Calculated properties

Within transition-state theory on RPBE with r2SCAN+rVV10's prefactor, an isolated F adatom on Re(0001) (remark: the same calculation in r2SCAN+rVV10 missed its lab check on barriers; only a scale, as the barrier is under 3 kT) is found to have an adatom hop rate per path along the easy diffusion direction at 400 °C of 9e+11 s⁻¹.
Within ωB97M-V//ωB97X-D3(BJ), the intermediate complex on the reactant side of the transition state for the gas-phase insertion WO₂Cl₂ + GeH₂ → WO₂(GeH₂Cl)Cl (singlet) (remark: not checked against measurements) is found to have an enthalpy relative to the separated reactants at 298 K of -90.9 kJ mol⁻¹.
W replacing Hf near the interface of amorphous HfO₂ on a single WS₂ layer (5.7 Å into the amorphous HfO2 from interface 1, at a site bonded to 6 O) was studied in r2SCAN+rVV10 (remark: one site in one model; one charge is only metastable; the same calculation in HSE06 missed its lab check), where its energy separation from the monolayer WS₂ VBM up to the (+1/0) transition level equals 2.10 eV.
IrCl(CO)₃* → IrCl(CO)₂* + CO* on the (110) face of IrAl, Al/Ir-terminated, with 2.0 CH₃CH(CH₂)CH₃ nm⁻² preadsorbed (1.02 nm² cell) was studied in optB88-vdW//rev-vdW-DF2 (remark: the same calculation in rev-vdW-DF2 missed its lab check on clean surfaces' barriers; further bonds break past the saddle), where its E_TS relative to the gas-phase reactant equals -3.11 eV.